Crystal & Symmetry & Functional & Remark & Result \\
\hline
Cr4Se3S3 & R3 & r2SCAN and PBEsol+U & - & elastic constant (C15) 5.2 GPa \\
Ag2HgSnTe2Se2 & C2 & r2SCAN + spin-orbit coupling & The undoped crystal's own electrons and holes change the coefficient by 10 μV/K or more up to 10¹⁹ per cm³ at 300 K, up to 10¹⁹ at 600 K and up to 10²⁰ at 900 K, and the second set's often at heavier doping and lower temperature too. Those values, of which some even have their sign reversed, hang on the gap, and on giving electrons and holes the same relaxation time. r2SCAN usually makes a gap too narrow. HSE06 gives these bands a gap of 0.32 eV & undoped carriers of each sign (300 K) 7.4e+17 per cm³; undoped carriers of each sign (600 K) 4.5e+18 per cm³; undoped carriers of each sign (900 K) 1.5e+19 per cm³ \\